formula, symmetry, system, functional, remark, result
"Hf(NMe2)4 adsorbed on bare cubic TaN(100), distorted", -, "coverage 0.65 per nm², intact", r²SCAN+rVV10, "the thin slab distorts; the surface is metastable, as it has a lower form", shortest N-Ta bond length between adsorbate and surface 2.30 Å; shortest Hf-N bond length between adsorbate and surface 2.06 Å; largest Hf-N bond length change upon adsorption 0.261 Å; largest C-N bond length change upon adsorption 0.027 Å; largest C-H bond length change upon adsorption -0.012 Å
isolated neutral Ar–Tl diatomic system, -, "lowest electronic state found, head-on collision, by centre-of-mass energy", scalar-relativistic ωB97M-V, not checked against measurements, distance of closest approach at 300 eV 0.873 Å; distance of closest approach at 1000 eV 0.630 Å; distance of closest approach at 3000 eV 0.4404 Å
H2O adsorbate on Cl-modified α-cristobalite SiO2(101) (Cl: 4.9 nm⁻²), -, "coverage 0.61 per nm², intact", ωB97M-V//r²SCAN+rVV10, not checked against measurements, binding energy to the surface (negative if bound) -0.29 eV
Al(acac)Cl* → AlCl* + acac* on the Al/Rh-terminated RhAl(110) surface, -, acac: acetylacetonate, r²SCAN+rVV10//rev-vdW-DF2, this method puts whole depositions too far uphill, energy of reaction with all species adsorbed separately 0.96 eV
CH2CHCH2 adsorbed on Al/Co-terminated CoAl(110), -, 0.91 nm² cell, rev-vdW-DF2, not checked against measurements; lies above a mixture of thinner and denser layers in rev-vdW-DF2, "E_f per adsorbate at 5.5 nm⁻² (average, referenced to CH4(g) and H2(g)) 2.70 eV"
Mo(s) formation from MoF6(g) and 3 CH3OH(g) with 3 HCHO(g) and 6 HF(g) as by-products, -, -, r²SCAN+rVV10//rev-vdW-DF2, "this method missed its lab check, putting depositions too far uphill", ΔE_elec of reaction 5.54 eV; Gibbs free energy of reaction at 200 °C and 1 bar partial pressure of each gas 1.76 eV; Gibbs free energy of reaction at 300 °C and 1 bar partial pressure of each gas 1.07 eV; Gibbs free energy of reaction at 400 °C and 1 bar partial pressure of each gas 0.37 eV
Cl-terminated Si(100)-(2×1) (one Cl per dimer atom), -, "etch step (*Si)2CCl2 + HCl(g) → (*Si)CHCl2 + *SiCl (HCl breaking the C-Si back bond; once the site has reacted with 1 Cl2; C in place of the reacting Si atom), 1.18 nm² cell", r²SCAN+rVV10, not checked against measurements; includes the strain of a crowded layer, reactant adsorption energy (negative if bound) -0.16 eV; energy of the product state with respect to the non-interacting reactants -0.62 eV
the second transition state in the aqueous cleavage of the Ga-N bond of Ga(OH)2(H2O)-NHGa(OH)2(H2O) (a cluster model of GaN) by HF2⁻, -, "3 further explicit waters, etchant at 1 mol/L, a path on which the metal first binds the new group; at this point: Ga-F forms and 2 H transfers", B3LYP-D4/C-PCM, -, internuclear distance of the scissile Ga–N bond to the leaving group 1.960 Å; abs(ν_imag) 106 cm^-1; interatomic distance r(Ga-F) for the developing bond 2.547 Å; angle of the bond being formed to the leaving-group bond 80 °
gaseous V(nPr)4, -, -, PBE0-D3(BJ), -, "magnitude of the dipole moment 0.00 D; orbital energy of the HOMO -6.05 eV; theoretical E_LUMO − E_HOMO 4.31 eV; zero-point vibrational energy 964.4 kJ/mol; S°_298 634 J/(mol K); strongest infrared absorption peak, harmonic wavenumber 3113 cm^-1"
hafnium(IV) oxide (HfO2), "Pca21, No. 29", "Si-Mg pair (Si_Hf–Mg_Hf), in its lowest form at each charge", DD-r²SCAN, its two charges lie on unlike sites or axes; not checked against measurements, (-3/-2) level relative to the valence band maximum 5.60 eV; pressure derivative of the (-2/-3) level position above the valence-band maximum 56 meV/GPa; d[EC − ε(-2/-3)]/dP -45 meV/GPa
the gas-phase reaction Si(CH3)3(OC(CH3)(CHC(CH3)(O))) → Si(CH3)(OC(CH3)(CHC(CH3)(O))) + C2H6, -, -, ωB97M(2)//PBE0-D3(BJ), not checked against measurements, ΔHr(T = 298 K) 138.1 kJ/mol
"fluorinated (001) surface of monoclinic ZrO2, with 7.5 bridging F per nm², after adsorbing 5.6 HF per nm²", -, 1.07 nm² cell, r²SCAN+rVV10, "a rebuilt layer, which a real surface needn't reach; from a provisional projection", "initial average ICOHP of the back bonds to fluorine and oxygen left intact by the modification, for surface zirconium that binds 1 of the introduced fluorine atoms -4.28 eV; avg. ICOHP of intact Zr–F/Zr–O back bonds, after modification, surface Zr with 1 added F -3.83 eV"
Ru(0001) surface covered by a quarter monolayer of oxygen on hcp sites in a (2×2) pattern, -, "HfCl4 adsorbed, 1.01 nm² cell", transition-state theory on rev-vdW-DF2//r²SCAN+rVV10, not checked against measurements, Arrhenius parameter Ea of molecular desorption at 250 °C 2.19 eV; log10 of the rate constant for non-dissociative desorption in s⁻¹ at 150 °C -9.2; log10 of the rate constant for non-dissociative desorption in s⁻¹ at 250 °C -4.1; log10 of the rate constant for non-dissociative desorption in s⁻¹ at 350 °C -0.8; log10 of the rate constant for non-dissociative desorption in s⁻¹ at 450 °C 1.6
hydroxylated (111) surface of MgO with a bridging OH coverage of 13.1 nm⁻², -, "surface Mg atom (bonded to 5 O; 1.1 Å below the adsorbate-free surface's top heavy atom; one of 3 alike) beside the adsorbed product of the step OH* + EtSH → SEt* + H2O, coverage 1.09 per nm²", HSE06 ΔSCF on r²SCAN+rVV10 geometries, "its lab check passed, but had no case like this; the product may have lower forms", Mg 2p3/2 core-level shift with respect to the substrate line 0.20 eV
Al(N(CH3)2)2Br* → Al(N(CH3)2)Br* + N(CH3)2* on the Al-terminated Al3Ti(110) surface, -, -, optB88-vdW//rev-vdW-DF2, the same calculation in rev-vdW-DF2 missed its lab check, "ETS − EIS, with the adsorbed reactant as initial state 0.86 eV; saddle-point energy with respect to the gaseous reactant -2.03 eV"
amorphous Si3N4 with 4.3 NH2 and 4.3 NH per nm², -, "(cyclopentadienyl)tris(dimethylamido)hafnium adsorbed on a full inhibitor layer of methanesulfonic acid (bound by MeSO3H + NH2* → CH3SO3* + NH3; 3.4 per nm²), less one molecule per cell,, 1.16 nm² cell", transition-state theory on HSE06-D3(BJ)//r²SCAN+rVV10, not checked against measurements; one patch of a glass that a learned potential made; the slab has a lower form; with estimated vibrations, Arrhenius parameter Ea of molecular desorption at 250 °C 0.98 eV; log10 of the rate constant for non-dissociative desorption in s⁻¹ at 150 °C 7.5; log10 of the rate constant for non-dissociative desorption in s⁻¹ at 250 °C 9.7; log10 of the rate constant for non-dissociative desorption in s⁻¹ at 350 °C 11.2